formula	space group	theory	remark	formation energy per atom [eV per atom]	experiment
V2Os3	I4/mmm, No. 139	r2SCAN meta-GGA	-	-0.2	-
TaNbAg3	Cmcm, No. 63	PET-OMAD-S (machine-learned potential)	-	0.2	-
InBAl3Sb5	Imm2, No. 44	PET-OMat-S (machine-learned potential)	-	0.1	-
MgLa2Al	P4/mmm, No. 123	mBEEF	-	-0.3	-
Hf3Si	Pm-3m, No. 221	HSE06 hybrid DFT	doubtful: it includes the strain energy of another functional's geometry	-0.2	-
Mg6SeS5	P-62m	GGA-PBEsol	-	-1.4	-
AlSn2GeC3N	Pm, No. 6	HSE06 hybrid DFT	-	0.3	-
Zn3SSeTe	Cm, No. 8	GGA-PBEsol	-	-0.6	-
α-GeTe	R3m	HSE06 hybrid DFT	doubtful: it includes the strain energy of another functional's geometry	0.0	formation enthalpy = -7.8 kcal/mol (298 K)
CsKAgF5	Pmmm, No. 47	DFT-LDA	-	-2.2	-
NaAgC2	P4/mmm, No. 123	HSE06 hybrid DFT	-	0.4	-
Cu2ZnSiSe2Te2	Fmm2, No. 42	PET-OMAD-S (machine-learned potential)	-	-0.2	-